Formula; Functional; Remark; Static dielectric constant ε0
a-Te-As-Se (37 at.% As and 23 at.% Se, balance Te); r2SCAN; a learned potential made the glass; 20.2
amorphous hafnium silicon lanthanum titanium oxide (Hf0.52Si0.28La0.14Ti0.06O1.93); r2SCAN; a learned potential made the glass; 14.7
amorphous Sb49Te32S19; r2SCAN; a learned potential made the glass; 49.8
a-Ti-Ta-O (cation ratio Ti:Ta = 89:11); r2SCAN; a learned potential made the glass; 29.4